Simulation summary

crystal, space group, functional, bulk modulus K [GPa]
NiPd5, "P4/mmm, No. 123", PET-OMat-S (machine-learned potential), 164